Simulation summary

Formula; Space group; System; Theory; Remark; Result
reconstructed clean monoclinic HfO2(001) after O → 2 F replacement at a density of 2.8 per nm²; -; recoil ejection of HfF from the surface, kick along the outward normal to the group HfF as a whole with ligands that it shared with its neighbours, which has 4 Hf-O, 1 Hf-F and 1 F-Hf bonds to the surface and whose Hf lies 1.21 Å below the highest atom, 1.06 nm² cell at 0 K; r²SCAN molecular dynamics; "not checked against measurements; may be off, as the trajectory didn't conserve energy well; the threshold for a recoil of one of its atoms alone could be quite different"; threshold recoil energy at which the Hf leaves as HfF2O 20.7 eV
antipolar Pbca phase of ZrO2 with Ga substituted on 12.5% of the cation sites and 3.12% of the O sites vacant for charge compensation; -; clamped to the polar phase's (111) plane at +2% biaxial strain, in its own lowest orientation, one quasi-random Zr28Ga4O62 cell; r2SCAN meta-GGA; not checked against measurements; "smallest pseudocubic lattice constant 5.076 Å; middle pseudocubic lattice parameter 5.134 Å; largest of the three pseudocubic cell lengths 5.275 Å"
the aqueous cleavage of the Si-Ge bond of SiF3-Ge(GeH3)3 (a cluster model of SiGe) by HF; -; 3 further explicit waters, etchant at 1 mol/L, associative path; LC-ωPBE-D3(BJ)/SMD//B3LYP-D4; "this method missed its lab check; the change with temperature is unreliable; B3LYP-D4 and ωB97M-V disagree, so the saddle may be misplaced; a lower path may exist; ωB97M-V's barriers for Ge and SiGe are far above those from measured etch rates"; log10 of the reaction rate per bond in 1/s from the Eyring equation at 80 °C with 1 M etchant -2.9
InAs (F-43m) at a substitutional Ti doping level of 5.6×10²⁰ cm⁻³ (In-site dopant fraction x = 3.12%); -; periodic array of neutral dopants, at the undoped r2SCAN+rVV10 lattice, a competing form, site symmetry -43m; r2SCAN meta-GGA; not checked against measurements; "E_rel vs. the preferred configuration of -42m site symmetry 0.09 eV; average Ti nearest-neighbor distance 2.528 Å; distance of Ti from the ideal lattice position 0.00 Å; total spin moment per impurity 0.93 μ_B"
α-cristobalite SiO2(101) with single silanols (one OH per surface Si) at 4.9 per nm²; -; reaction Fe(CO)5 → Fe(CO)4* + CO (neutral ligand's displacement), 1.63 nm² cell; r²SCAN+rVV10; -; "Bader charge of the reacting O atom at the transition state -1.45 e; Bader charge of the reacting Fe atom at the transition state 0.92 e; Bader charge of the reacting C atom at the transition state 1.05 e"
aluminium arsenide; F-43m; Zn interstitial at the Al-core 90° Shockley partial dislocation, Burgers vector 1/6⟨112⟩, line along ⟨110⟩, glide plane (111), core structure: glide set, with the double-period reconstruction, one defect per 16.1 Å of line; r2SCAN meta-GGA; -; "d_min(Zn–X) in bulk, X = any neighboring atom, charge state +2 2.49 Å; Löwdin charge of Zn in the bulk, charge state +2 1.39 e"
A-lanthanum sesquioxide; -; Be–vacancy pair moving on the La sublattice, path: the lowest for long-range travel within one plane, charge -4; DFT (PBEsol); "the pair may not be bound; a rival form or path lies close; not checked against measurements"; "migration volume (positive if pressure raises the barrier) 13.5 Å3; strain derivative of the migration barrier for biaxial strain in the (001) plane (tensile positive) -132 meV/%; lower limit over orientations of the slope of hopping barrier versus tensile strain, uniaxial loading along [100] -140 meV/%; maximum strain derivative of the migration barrier over orientations, uniaxial stress along [100] (tensile strain positive) 124 meV/%"
N(CH3)2* splitting into CH3N* and CH3* on the (110) facet of D0₂₃-ZrAl3, Al-terminated; -; -; rev-vdW-DF2; -; "stretched N-C bond length in the TS geometry (bond breaking) 2.25 Å; magnitude of the imaginary vibrational wavenumber at the saddle point, slab kept rigid 467 cm^-1; net Bader charge on the adsorbate in the activated complex -1.42 e; ZPE correction to Ea,fwd -0.16 eV"
parallel bilayer of GaSe-type AlSe on SnS2 sliding from AbC AbbA to AbC BccB stacking; -; sites lettered from the bottom, anions in capitals, strained to a common lattice; DFT-LDA; not checked against measurements; peak interlayer shear stress (out of AbC AbbA stacking) 364 MPa
As vacancy near the Al2O3/cation-terminated In0.5Ga0.5As(001) interface; -; 2.0 Å into the In0.5Ga0.5As from interface 1, the upper cation-terminated (001) face of In0.5Ga0.5As against Al2O3, at a site bonded to 2 Ga + 2 In; HSE06 hybrid DFT; "one site in one model; includes a wider rearrangement of the stack; not converged with the cell's size; this method missed its lab check"; effective electron correlation energy, U_eff, of the defect in charge state -2 -0.67 eV
gas-phase abstraction reaction of SnCl4 with GeH3 to give SnCl3 and GeH3Cl; -; -; ωB97M-V//ωB97X-D3(BJ); -; "298 K reaction enthalpy -61.2 kJ mol⁻¹; Gibbs free energy of reaction at 100 °C and 1 bar -68.2 kJ mol⁻¹; Gibbs free energy of reaction at 200 °C and 1 bar -70.2 kJ mol⁻¹; Gibbs free energy of reaction at 300 °C and 1 bar -72.1 kJ mol⁻¹; Gibbs free energy of reaction at 400 °C and 1 bar -73.9 kJ mol⁻¹"
amorphous In-Ga-Zn oxide (In:Ga:Zn = 10:1:1); -; "Zn atom (neighbours O at 2.09, 2.11, 2.13, 2.17 and 2.40 Å; H at 1.78 Å; nearest metal Zn at 2.78 Å; 1.78 Å from the defect) at interstitial H (charge -1; as H on metal; nearest metals Zn at 1.8 Å, In at 1.9 Å, In at 2.9 Å, In at 3.3 Å and In at 3.4 Å)"; r2SCAN meta-GGA; "such values missed their lab check; a learned potential made the glass; the structure isn't a minimum in HSE06; usually not the lowest form at this charge; the sign means little, as η is near 1"; "⁶⁷Zn quadrupolar coupling constant C_Q 8.7 MHz; quadrupolar asymmetry 0.83"